Simulation summary

Task: estimate the PBE0@PBE result for a (100)-oriented BAlN2 surface (Pmn21, orthorhombic) (4.2-Å-thick slab).
Answer: computed Eg^dir 4.331 eV